Computed values

1. 4H-SiC (P6_3mc), O at the C position next to C on the Si site, 4H polytype, charge +1, spin 1/2, on the hexagonal site of C and the quasi-cubic site of Si, about Cs symmetry, nucleus: Si with 4 C at 1.87 to 1.91 Å, 2.67 Å from the atom with the most spin, mean of 2 alike: PBEsol on HSE06 geometries (remark: the isotropic part lacks core polarization) isotropic ²⁹Si hyperfine coupling a -66.3 MHz, axial ²⁹Si hyperfine coupling b (A∥ = a + 2b) -3.96 MHz
2. gas-phase abstraction ScCp2Cl + SiCl3 → ScCp2 + SiCl4: transition-state theory with Eckart tunneling on r2SCAN-D4//ωB97X-D3(BJ) (remark: not checked against measurements; in ωB97M-V at 300 °C it's limited by the products' separation, so only an upper bound; overstated, as the saddle lies below the reactants) log10 of the rate constant in cm³ molecule⁻¹ s⁻¹ (100 °C, high-pressure limit) -16.9, log10 of the rate constant in cm³ molecule⁻¹ s⁻¹ (200 °C, high-pressure limit) -15.6, log10 of the rate constant in cm³ molecule⁻¹ s⁻¹ (300 °C, high-pressure limit) -14.7, log10 of the rate constant in cm³ molecule⁻¹ s⁻¹ (400 °C, high-pressure limit) -14.2
3. wurtzite AlN (P6_3mc), Zn at the Al position next to Mg at the Al position, charge 0, spin 1, about Cs symmetry, nucleus: N with 3 Al at 1.86 to 1.89 Å and 1 Zn at 1.93 Å, 3.18 Å from the atom with the most spin, mean of 2 alike: r2SCAN on HSE06 geometries quadrupole coupling eQVzz/h of ¹⁴N 1.27 MHz, net spin on the atom (in its Voronoi cell) 0.139 electrons
4. OH-terminated α-cristobalite SiO2(101) with 4.9 single Si-OH groups per nm², band of the O-H stretch of weakly hydrogen-bonded OH bonded to Si (the higher in wavenumber of 2 such; 2 modes per cell) at the reacting site before the step O-H* + Mo(NMe2)4 → O-Mo(NMe2)3* + HNMe2, 1.6 nm² cell: r2SCAN+rVV10 mean length of the stretching bonds 0.964 Å, Cartesian force constant between the bond's two atoms (along the bond) 48.9 eV/Å², hydrogen-bond length from H to O 2.55 Å
5. GaAs (110) surface, bare before adsorption, with 17.7 × 10¹⁴ Br atoms/cm² adsorbed, 1.35 nm² cell: r2SCAN+rVV10 (remark: a lower structure may exist; a rebuilt layer, which a real surface needn't reach) number of broken back bonds in the cell 38
6. HfO2 on (001) silicon, Hf atom (bonded to 6 O at 2.00 to 2.31 Å and 1 F at 2.66 Å; bonded to the added F; 3.1 Å into the amorphous HfO2 from the interface) at an O vacancy with added F (charge +1; 0.5 Å into the amorphous HfO2 from the interface) in a stack: r2SCAN ΔSCF on HSE06 geometries (remark: atoms' shifts narrowly missed their lab check; one small model of the interface; a final state kept from drawing electrons into an empty level; the frozen core made Hf's shifts 21% too large in test molecules) core-level Hf 4f binding-energy shift (relative to the same atom without the defect) 0.12 eV
7. alpha-Al2O3, Zn at the Al position, net spin 1 μB at charge 0 and 0 μB at charge -1: r2SCAN (remark: such energies were too low in their lab check) vertical emission energy if radiative (electron capture at charge 0) 5.61 eV, vertical photoionization energy (hole release from charge 0) 1.54 eV
8. the gas-phase abstraction Ir(EtCp)(CO)2 + NH2 → Ir(cyclo[C(CH2CH2)CHCHCHCH])(CO)2 + NH3: transition-state theory with Eckart tunneling on PW6B95-D3(BJ)//ωB97X-D3(BJ) (remark: not checked against measurements) log10 of the rate constant in cm³ molecule⁻¹ s⁻¹ (100 °C, high-pressure limit) -16.3, log10 of the rate constant in cm³ molecule⁻¹ s⁻¹ (200 °C, high-pressure limit) -15.9, log10 of the rate constant in cm³ molecule⁻¹ s⁻¹ (300 °C, high-pressure limit) -15.5, log10 of the rate constant in cm³ molecule⁻¹ s⁻¹ (400 °C, high-pressure limit) -15.2
9. hydroxylated m-HfO2(-111) with 2.3 terminal and 2.3 bridging OH groups per nm², reaction O-GaEt2* + H2O → O-GaEt(OH)* + C2H6 (co-reactant's ligand exchange; following O-H* + GaEt3 → O-GaEt2* + C2H6; the grafted Ga is bonded to one O and one OH of the surface), 1.31 nm² cell: r2SCAN+rVV10 zero-point correction to the adsorption energy before reaction 0.12 eV, zero-point correction to the reaction energy (from the separated reactants to the separated products) 0.09 eV
10. model 2 of the a-SiO2/a-InGaZnO4 interface with a nearby O vacancy and added N, 1.2 Å into the amorphous InGaZnO4 from interface 1: r2SCAN (remark: one site in one model; the defect moves or rebonds away from this site; a nearby site is lower; a lower state of another sort isn't counted; a lower structure may be missing; not checked against measurements) binding energy (positive if bound) relative to a free N atom (Fermi level at the CBM of amorphous InGaZnO4) 4.32 eV
11. CH3C(O)2CHC(CH2)O adsorbed on Rh(100): rev-vdW-DF2 net Bader charge on the adsorbate -1.30 e, work function change on adsorption (one adsorbate per 1.16 nm²) -0.47 eV, highest harmonic wavenumber of the adsorbate 3081 cm-1
12. zinc-blende GaP (F-43m), Ga self-interstitial, net spin 0 μB at charge +1 and 1 μB at charge 0: DD-r2SCAN + one-dimensional multiphonon theory with HSE06 coupling (remark: one charge is never the lowest (negative U); one vibration describes it poorly; from an extrapolated curve; other routes probably dominate; such values missed their lab check badly, and real capture can be far faster) direct multiphonon capture cross-section at 300 K (electron capture at charge +1) 5.6e-16 cm²
13. free-standing β-Ga2O3 (010) slab (C2/m phase) with 10 cation layers, indexed on a 12.2 × 3.0 × 5.8 Å cell, with 3 × (O added as a peroxide) on each face per 69 Å² cell: r2SCAN+rVV10 (remark: not checked against measurements) surface stress along the cell's 5.81 Å edge (positive if tensile) 2.32 N/m, surface stress perpendicular to the cell's 5.81 Å edge (positive if tensile) -0.64 N/m, magnitude of the shear surface stress along the cell's 5.81 Å edge 0.21 N/m
14. gaseous HfF4, name: hafnium tetrafluoride: binary-encounter-Bethe (BEB) theory on G0W0 levels//ωB97X-D3(BJ) (remark: not checked against measurements) total electron-impact ionization cross section at 20 eV 1.19 Å², total electron-impact ionization cross section at 30 eV 3.64 Å², total electron-impact ionization cross section at 50 eV 6.28 Å², total electron-impact ionization cross section at 70 eV 7.51 Å², total electron-impact ionization cross section at 100 eV 8.13 Å², total electron-impact ionization cross section at 200 eV 7.54 Å²
15. Cl transfer from adsorbed Al(N(CH3)2)3Cl to the Al-terminated NiAl(100) surface to leave adsorbed Al(N(CH3)2)3: optB88-vdW//rev-vdW-DF2 (remark: this method puts whole depositions too far uphill) reaction energy (each species adsorbed separately) -0.19 eV
16. IrCl(CO)3* scission to Ir(CO)3* + Cl* on Si-terminated IrSi (011) (axis convention b < a < c) precovered by 19.1 Ir nm⁻², 1.57 nm² cell: harmonic transition-state theory on RPBE//rev-vdW-DF2 (remark: an adsorbed state may be short-lived; it may split as it lands; may be too fast, as any rise to the separated fragments isn't counted) log10 of the forward rate constant in s⁻¹ (200 °C) 7.1, log10 of the forward rate constant in s⁻¹ (300 °C) 7.9, log10 of the forward rate constant in s⁻¹ (400 °C) 8.5
17. N2H4 adsorbed on the Mo(110) surface precovered with 1.1 × 10^14 C6H6/cm², 1.75 nm² cell: rev-vdW-DF2 (remark: this method missed its lab check on clean surfaces) adsorption energy (negative if bound) -1.51 eV
18. amorphous In-Ga oxide (In:Ga = 1:2), O atom (bonded to 1 In and 3 Ga; 2.75 Å from the defect) at an O vacancy holding two H (charge +2; as one H on metal and a hydroxyl; the missing O was bonded to 2 In and 1 Ga; nearest metals Ga at 1.9 Å, In at 2.7 Å, Ga at 3.0 Å, Ga at 3.2 Å and In at 3.4 Å): HSE06 on r2SCAN geometries (remark: such values missed their lab check; a learned potential made the glass) quadrupole coupling C_Q of ¹⁷O 2.27 MHz
19. H-covered Si(111), reaction SnCl2(g) + H* → SnHCl2* (insertion in a surface bond) at a surface Si atom, 1.15 nm² cell: HSE06-D3(BJ)//r2SCAN+rVV10 with a ωB97M-V cluster correction (remark: not checked against measurements) adsorption energy before reaction (negative if bound) -0.54 eV, reaction energy (from the separated reactants to the product) -0.55 eV
20. elementary step CH4* → CH3* + H* on CH3-precovered Ir(211) (8.2 CH3/nm²), 1.09 nm² cell: rev-vdW-DF2 (remark: the barrier may be too high, as the path starts above the reactants' lowest state) C-H distance in the transition state (breaking bond) 1.43 Å, magnitude of the transition state's imaginary frequency (rigid slab) 787 cm-1, net Bader charge on the adsorbate in the transition state 0.00 e, zero-point correction to the forward barrier -0.08 eV
21. amorphous-phase InGaZnO4, Ga atom (neighbours O at 1.86, 1.90 and 1.90 Å; H at 1.54 Å; nearest metal Ga at 3.16 Å; 1.54 Å from the defect) at an O vacancy with one H 2.3 Å away (charge -1; as H on metal; the missing O was bonded to 1 In and 2 Ga; the metals nearest to the vacant site are Ga at 1.5 Å, Zn at 1.6 Å, Zn at 2.3 Å, Ga at 2.5 Å and Ga at 3.0 Å): r2SCAN (remark: not checked against measurements; a learned potential made the glass; metals trap two of the electrons, and in HSE06 such forms are almost never as stable as charge +1; without the cell's charged background, about 0.2 eV higher per unit of positive charge; with the core hole its sign may differ) initial-state Ga 1s binding-energy shift (relative to its element's mean in the defect-free film) 0.30 eV, initial-state Ga 1s binding-energy shift (relative to the same atom without the defect) 0.07 eV
22. half-OH, half-H terminated Ge(100)-(2×1) surface (one of each per dimer, every OH on the same side of the row) with Cl in place of 3.1 OH per nm², removal of one surface atom as GeCl(g), 1.28 nm² cell: RPBE//r2SCAN+rVV10 (remark: not checked against measurements; an upper bound) removal energy (at the easiest site found, with any ligands taken from the surface) 3.67 eV
23. amorphous In-Ga-Zn oxide (In:Ga:Zn = 4:1:1), Ga atom (with a share of the trapped electrons; neighbours O at 1.86, 1.88 and 2.00 Å; nearest metal Zn at 2.44 Å; 4.07 Å from the defect) at interstitial H (charge -1; as a hydroxyl; nearest metals Zn at 2.4 Å, In at 2.7 Å, In at 3.1 Å, Ga at 3.1 Å and Ga at 3.2 Å): r2SCAN (remark: not checked against measurements; a learned potential made the glass; it may ionize in a larger cell; metals trap two of the electrons, and in HSE06 such forms are almost never as stable as charge +1; includes a lasting rearrangement of the glass; without the cell's charged background, about 0.2 eV higher per unit of positive charge; with the core hole its sign may differ) initial-state Ga 1s binding-energy shift (relative to its element's mean in the defect-free film) -0.13 eV, initial-state Ga 1s binding-energy shift (relative to the same atom without the defect) -0.25 eV
24. CH3* dissociating into CH2* and H* on Ni/Si-terminated NiSi (111) precovered with 5.2 CH3 per square nanometre, 1.16 nm² cell: harmonic transition-state theory on rev-vdW-DF2 (remark: this method missed its lab check on clean surfaces' barriers; the layer rearranges into a higher form than its reference, and a lower one may exist) log10 of the backward rate constant in s⁻¹ (300 °C, per site at unit coverages) 9.6
25. Ag (Fm-3m), Ti migration by the vacancy mechanism, on Ag's site, paired with a vacancy of Ag: PBEsol on r2SCAN geometries (remark: not checked against measurements) migration barrier (in all three dimensions) 0.97 eV, top of the highest hop in which the guest moves (above the lowest guest-vacancy pair) 0.97 eV, solute-vacancy binding energy (positive if they attract) -0.03 eV
26. H-containing amorphous SiOCN (11 at.% H, simulated as Si40O40N18C10H14), reaction Si-C + H2S → Si-SH + H-C of one molecule with one Si-C bond, at one 1.98 Å bond picked for a low transition state and for a low product, with the attacked Si bonded to 2 O, 1 N and 1 C, and the leaving C to 2 H and 2 Si at angles of 97°, 109° and 140° to the bond: r2SCAN on r2SCAN+rVV10 geometries (remark: barely checked against measurements; the glass is a bond-switching model; probably about 0.2 eV too low, to judge by coupled cluster on molecules) activation barrier (from the molecule's lowest state beside the bond) 1.05 eV
27. gaseous Ga(allyl)Me, name: (allyl)(methyl)gallium: G0W0@ωB97X-D3(BJ)//ωB97X-D3(BJ) (remark: not checked against measurements) binding energy of occupied level 1 (counted from the highest, with levels of like energy grouped) 7.0 eV, binding energy of occupied level 2 (counted from the highest, with levels of like energy grouped) 8.6 eV, binding energy of occupied level 3 (counted from the highest, with levels of like energy grouped) 9.0 eV, binding energy of occupied level 4 (counted from the highest, with levels of like energy grouped) 10.6 eV, binding energy of occupied level 5 (counted from the highest, with levels of like energy grouped) 10.9 eV, binding energy of occupied level 6 (counted from the highest, with levels of like energy grouped) 12.5 eV
28. interstitial H near the interface of Al2O3 on cation-terminated In0.5Ga0.5As(001), 4.4 Å into the amorphous Al2O3 from interface 1, the upper cation-terminated (001) face of In0.5Ga0.5As against Al2O3, bonded to 1 O at charge +1, bonded to 1 Al at charge -1, Fermi level at the VBM of In0.5Ga0.5As, against H2 molecules: HISS (remark: one site in one model; not converged with the cell's size; its depth differs with its charge; not checked against measurements) formation energy (charge +1) -1.60 eV
29. N on Si's site near the interface of pseudomorphic Si0.75Ge0.25 on Si(001), 0.3 Å into the Si0.75Ge0.25 from interface 1, at a site bonded to 1 Ge + 3 Si: TASK (remark: one site in one model; the same calculation in HSE06 missed its lab check) effective correlation energy U (charge 0) 0.66 eV
30. rock-salt BaO with 2 Mg for Ba in 16 formula units, one quasi-random cell, stress-free, space group Cm, pseudocubic axes a ≤ b ≤ c: PBEsol (remark: the same calculation in r2SCAN+rVV10 missed its lab check; the cell is polar, so this may be a frozen ferroelectric's response) soft-mode frequency along a 114 cm-1, soft-mode frequency along b 114 cm-1, soft-mode frequency along c 106 cm-1, soft-mode share of the ionic permittivity along a 0.11, soft-mode share of the ionic permittivity along b 0.11, soft-mode share of the ionic permittivity along c 0.16
31. anatase TiO2 (I4_1/amd), Zn at the Ti position, net spin 2 μB at charge +2 and 1 μB at charge +1: r2SCAN + one-dimensional multiphonon theory with HSE06 coupling (remark: the same atoms are lower as another defect; one charge would lose its carrier to a band; from an extrapolated curve; other routes probably dominate; such values missed their lab check badly, and real capture can be far faster) direct multiphonon capture cross-section at 300 K (electron capture at charge +2) 8.2e-22 cm²
32. tungsten film growth reaction W(CH3)6(g) + 6 HCOOH(g) → W(s) + 12 CO(g) + 15 H2(g): ωB97M(2) with measured sublimation enthalpies (remark: the same calculation in ωB97M-V missed its lab check) reaction enthalpy at 298 K 7.73 eV